- gas-phase Si₂H₆ activation by IrH(PF₃)₃ through oxidative addition to yield IrH(SiH₃)₂(PF₃)₃: ωB97X-D3(BJ) Hirshfeld charge on the Ir in the product -0.20 e
- gas-phase CH₃OH activation by IrCl₃ through oxidative addition to yield IrH(CH₃O)Cl₃: ωB97X-D3(BJ) Hirshfeld charge on the Ir in the product 0.42 e